Computed values

Pt6VY in #123; r²SCAN; maximum spin moment within an atomic sphere: 1.44 μB
Ba3HN3Si in #64; r2SCAN shifted to the HSE06 gap; RI at 589 nm (along a): 2.41; refractive index along the b axis at 589 nm: 2.55; c-axis refractive index at 589 nm: 2.58